Calculations on GeRb2SeTe (P2_1/m) with DFT-PBEsol yield a density of 3.901 g cm⁻³, a mean NN distance of 2.877 Å, an a-axis lattice constant of 9.157 Å, a cell parameter along the b axis of 4.328 Å, a c lattice constant of 9.856 Å and an angle β between the conventional lattice vectors a and c of 101.2 °.
With HISS, we obtain for La2MgO6Ti (C2/m) (uniaxial strain ε = +1.2% along [001]) a theoretical electronic band gap of 5.7 eV.
Calculations on GeSi2 (P3m1) (-1.2% uniaxial strain along [0001]) with DFT-r2SCAN yield an average volume per atom of 21 A^3/atom.
Calculations on In3Al2P2Bi3 (R3m) with DFT-HSE06 yield a theoretical electronic band gap of 0.0 eV.
Calculations on Cu2HfSe3 (P2_1/m) with DFT-PBEsol (remark: doubtful: the gap is so narrow that the bands may be inverted) yield a harmonic mean of the directional hole effective masses of 0.319 m0.
Calculations on MgO5Zn4 (I-4m2) with MACE-MPA-0 (machine-learned potential) yield a ΔEf of -1.8 eV atom⁻¹.
With DFT-r2SCAN, we obtain for K2SSe5Sn2 (P1) a mean high-frequency relative permittivity of 5.621 and an isotropically averaged refractive index n(λ → ∞) of 2.371.
With GW (G0W0@PBEsol), we obtain for AgBGeO4 (I-4) a theoretical smallest valence-to-conduction band gap at the same k-point of 4.555 eV.
Calculations on As2BaNiTi (I-4m2) with PET-OMat-S (machine-learned potential) yield a Hill-averaged shear modulus GH of 29.87 GPa, an aggregate Young's modulus Y (VRH) of 76.94 GPa, an elastic stiffness coefficient c11 of 103.6 GPa, an elastic stiffness coefficient c12 of 38.84 GPa, an elastic stiffness coefficient c13 of 45.79 GPa and an elastic stiffness coefficient c33 of 78.55 GPa.
Calculations on NbNi2Si2 (I4/mmm) with HSEsol yield a theoretical electronic band gap of 0.0 eV.
With DFT-PBEsol, we obtain for IrTiZn2 (P4/mmm) an average volume per atom of 14 A^3/atom.
With DFT (LDA), we obtain for InGaB2N4 (R3m) an average volume per atom of 9 A^3/atom.